Calculated properties

MgHgSi2P4 (I-4), mercury-site silver, substituted fraction x = 1/5 | r²SCAN+SOC (remark: doubtful: it includes the strain energy of another functional's geometry) | substitution energy 0.77 eV
Ca4Al6O13 (I-43m), calcium-site silver, substituted fraction x = 1/8 | DFT (PBEsol) | substitution energy 7.34 eV
Nb3Au2 (I4/mmm), gold-site antimony, substituted fraction x = 1/10 | HSE06 hybrid DFT | substitution energy 0.29 eV
AgCrP2S6 (P2/c), silver-site cadmium, substituted fraction x = 1/4 | r²SCAN+rVV10 (remark: not the ground state) | substitution energy -0.55 eV
Nb3Te4 (P6_3/m), niobium-site manganese, substituted fraction x = 1/18 | DFT (PBEsol) | substitution energy 1.23 eV
Ge2SiN4 (I4_1/amd), germanium-site gallium, substituted fraction x = 1/8 | MACE-MPA-0 (machine-learned potential) | substitution energy -0.56 eV
CsAcS2 (R-3m), sulfur-site phosphorus, substituted fraction x = 1/14 | HSE06 hybrid DFT | substitution energy 3.40 eV
LaCoC2 (Amm2), Ni substituting for Co, 1 in 8 | PET-OMat-S (machine-learned potential) | substitution energy -0.09 eV
Sr2AuZn5 (P21/m), Pd substituting for Au, 1 in 4 | HSE06 hybrid DFT (remark: doubtful: it includes the strain energy of another functional's geometry) | substitution energy -0.09 eV
sinoite (Si2N2O), oxygen-site selenium, substituted fraction x = 1/12 | MS1 (remark: doubtful: it includes the strain energy of another functional's geometry) | substitution energy 4.90 eV
Mg9Si5 (P63/m), Mo substituting for Mg (11-fold site), 1 in 18 | HSE06 hybrid DFT | substitution energy 1.82 eV
Mn2Au3Al (P4mm), Pt substituting for Au (next to 4 Al, 1 Au and 5 Mn), 1 in 12 | MS0 (remark: doubtful: it includes the strain energy of another functional's geometry) | substitution energy -0.83 eV
As2Se3 (C2/m), arsenic-site tungsten (3-fold site), substituted fraction x = 1/12 | rVV10 (remark: doubtful) | substitution energy 1.49 eV
MgSc4ZnO8 (R3m), zinc-site boron, substituted fraction x = 1/4 | GAM (remark: doubtful: it includes the strain energy of another functional's geometry) | substitution energy 1.90 eV
W2V2S7Se (P3m1), sulfur-site arsenic (site 6 of 7), substituted fraction x = 1/21 | MS-PBEl (remark: doubtful: it includes the strain energy of another functional's geometry) | substitution energy 1.83 eV
MoP (P3m1), molybdenum-site antimony, substituted fraction x = 1/18 | r²SCAN+SOC (remark: doubtful: it includes the strain energy of another functional's geometry) | substitution energy 5.57 eV